Computed values

| crystal | space group | theory | electronic DOS in a window of about ±0.2 eV centered on the Fermi energy [states/eV per atom] | spin polarization near the Fermi level [%] | Hill shear modulus [GPa] | E<sub>VRH</sub> [GPa] | second-order elastic constant C<sub>11</sub> [GPa] | second-order elastic constant C<sub>12</sub> [GPa] |
|---|---|---|---|---|---|---|---|---|
| AlCo<sub>7</sub> | Fm-3m | PBEsol | 1.334 | -63.09 | 90.57 | 239.2 | 285.2 | 190.8 |